DFT results

RPBE on rescaled PBEsol geometries predicts that the step running along [0-11] that results from misorientation towards (100) on the (211) surface of molybdenum in #229 (unreconstructed, one layer high, from the vicinal (411) surface with terraces 4.5 Å wide) (remark: such dipoles came out smaller than the few measured ones) has a step dipole per period along the edge (positive values lower the work function) of 0.154 D.

rev-vdW-DF2//r²SCAN+rVV10 predicts that the reaction O-H* + MoO2Br2 → O-MoOBr2(OH)* on OH-terminated amorphous SiO2 (4.1 OH nm⁻²) (1.45 nm² cell) (remark: r2SCAN+rVV10 missed its lab check on barriers; one patch of a glass that a learned potential made; the slab has a lower form) has an E_a from the adsorbed state of 0.65 eV and a transition-state level, with the zero of energy at the separated reactants of -0.18 eV.